Simulation summary

## [Pt(NH2OH)(H2O)3]²⁺(aq) + NH2OH(aq) ⇌ [Pt(NH2OH)2(H2O)2]²⁺(aq) + H2O, ligand, in any protonation state: hydroxylamine
DLPNO-CCSD(T)/CBS//B3LYP-D4 plus ωB97M-V/SMD solvation with no outer waters results
remark: the same calculation in ωB97M-V/SMD missed its lab check; the method's mean absolute error on like measurements is 9.5 log units
log10 of the stability constant at 25 °C: 13.3

## [Au(C3H4N2)(H2O)3]^3+ + C3H4N2 <=> [Au(C3H4N2)2(H2O)2]^3+ + H2O (aqueous), ligand, in any protonation state: imidazole
ωB97M-V/SMD//B3LYP-D4 with 12 explicit outer waters plus a DLPNO-CCSD(T) correction found without them results
remark: the same calculation in ωB97M-V/SMD missed its lab check; the method's mean absolute error on like measurements is 2.3 log units
log10 of the stability constant at 25 °C: 13.0

## aqueous-phase ligand exchange [Ce(H3SiO4)(H2O)7]²⁺ + H3SiO4⁻ → [Ce(H3SiO4)2(H2O)6]⁺ + H2O, ligand, in any protonation state: silicate
PBE0-D3(BJ)/SMD//B3LYP-D4 with 12 explicit outer waters results
remark: the same calculation in ωB97M-V/SMD missed its lab check; the method's mean absolute error on like measurements is 3.3 log units
log10 of the stability constant at 25 °C: 2.9

## the aqueous equilibrium [Pb(SO4)(H2O)3] + SO4²⁻ + H2O ⇌ [Pb(SO4)2(H2O)4]²⁻, ligand, in any protonation state: sulfate
r2SCAN-D4/SMD//B3LYP-D4 with 12 explicit outer waters results
remark: the same calculation in ωB97M-V/SMD missed its lab check; the method's mean absolute error on like measurements is 2.9 log units
log10 of the stability constant at 25 °C: 2.5

## complex-formation step [Hg(NO3)(H2O)5]⁺ + NO3⁻ → [Hg(NO3)2(H2O)4] + H2O in aqueous medium, ligand, in any protonation state: nitrate
DLPNO-CCSD(T)/CBS//B3LYP-D4 plus ωB97M-V/SMD solvation with no outer waters results
remark: the same calculation in ωB97M-V/SMD missed its lab check; the method's mean absolute error on like measurements is 9.5 log units
log10 of the stability constant at 25 °C: 1.7

## [Ti(H2O)6]³⁺ + C2H3O2⁻ ⇌ [Ti(C2H3O2)(H2O)5]²⁺ + H2O in water, ligand, in any protonation state: acetate
LC-ωPBE-D3(BJ)/SMD//B3LYP-D4 with no outer waters results
remark: the same calculation in ωB97M-V/SMD missed its lab check; the method's mean absolute error on like measurements is 10.4 log units
log10 of the stability constant at 25 °C: 13.8

## [Pb(C3H4N2)(H2O)3]²⁺(aq) + C3H4N2(aq) ⇌ [Pb(C3H4N2)2(H2O)2]²⁺(aq) + H2O, ligand, in any protonation state: imidazole
PBE0-D3(BJ)/SMD//B3LYP-D4 with no outer waters results
remark: the same calculation in ωB97M-V/SMD missed its lab check; the method's mean absolute error on like measurements is 10.0 log units
log10 of the stability constant at 25 °C: 1.7

## conversion of [Cu(C6H4N3)(H2O)] to [Cu(C6H4N3)2]⁻ in water by uptake of one C6H4N3⁻ anion and loss of H2O, ligand, in any protonation state: benzotriazole
PBE0-D3(BJ)/SMD//B3LYP-D4 with 12 explicit outer waters results
remark: the same calculation in ωB97M-V/SMD missed its lab check; the method's mean absolute error on like measurements is 3.3 log units
log10 of the stability constant at 25 °C: 6.6